Computed values

GGA-PBEsol predicts that NbAg3 intermetallic [P4/nmm, No. 129] ([001] axis strained uniaxially by -1.5%) has a density of states within about 0.2 eV of the Fermi level of 0.442 states/eV per atom, an energy relative to the unstrained cell of 1.462 meV/atom and a uniaxial stress, positive in tension of -1.726 GPa.
DFT-LDA predicts that CsMnVCl6 (cesium manganese vanadium chloride) [P312, No. 149] has a density of states within about 0.2 eV of the Fermi level of 0.778 states/eV per atom, a spin polarisation near the Fermi level of 100 % and a largest spin moment on one atom of 4.270 μB.